Computed values

Calculations on CoPd$_{6}$Al (No. 123) with EAM (force field) (remark: not the ground state) yield a compression modulus of 171 GPa.

With MACE-MPA-0 (machine-learned potential), we obtain for Co3Mo2Al (P4/mmm) a compression modulus of 250 GPa.